When LiDyOSe (P4/nmm) is calculated with BSE on r²SCAN, the oxygen K-edge XANES linear dichroic signal is 1.01 Mb and the E_CBM − E_peak for the first O K-edge XANES peak (BSE) is -2.1 eV. As measured, Ag2Se (P212121) has a band gap of 0.07 eV (approximate). We ran HSE on Ag2Se (Pnma) and found that its theoretical band gap is 0.28 eV. In experiments on Na2Mg(CO3)2 (R-3), the density is 2.729 g/cm³ (288 K). When eitelite Na2Mg(CO3)2 is calculated with rev-vdW-DF2, the crystal density is 2.73 g/cm³ and the energy relative to competing phases is -8 meV/atom. We ran AMSET without the carriers' screening of phonons (r²SCAN's bands fitted to HSE06's, with spin-orbit coupling) on In5P3S3 (Pmm2) and found that its POP share of the total electron scattering rate at 900 K (pure crystal) is 96 %, its AMSET peak σS² along the most favourable axis divided by σS² along the least favourable axis at equal n-type doping and 900 K is 1.6, its peak n-type thermoelectric power factor S²σ at 900 K along the most favorable axis, from AMSET is 5.0 μW/(cm K²), its electrical conductivity σ calculated with AMSET for 10¹⁹ cm⁻³ electron doping at 900 K is 80 S/cm and its AMSET-calculated mobility at 900 K for an electron concentration of 10¹⁹ cm⁻³ is 50 cm²/(V s). We ran r²SCAN+U on ScV2O6 (P21/c) and found that its mean atomic volume is 10.1 A^3/atom. We ran r²SCAN on γ-Fe23C6 and found that its maximum magnetic moment on an individual atom is 3.11 μ_B, its saturation magnetic polarisation J_s is 2.27 T, its absolute value of the spin polarization at E_F is 45 % and its energy of the lowest non-ferromagnetic order relative to the ferromagnetic state is 40 meV per magnetic atom. We ran r²SCAN on AgMg2InTe4 (I-42m) and found that its electronic contribution to the dielectric constant from r2SCAN is 6.65. When ReNi2 (Immm) is calculated with r²SCAN, the mean atomic volume is 11.8 A^3/atom.